DFT results

Crystal, Symmetry, System, Functional, Density of states within about 0.4 eV of the Fermi level [states/eV per atom]
Mn5Si3-type Zr5Si3, "P63/mcm, #193", "Bi_Zr center (8-fold site), 5% Bi doping", HSE, 0.402
rhombohedral Ti4NbCN4, "R-3m, #166", -, HSE, 0.307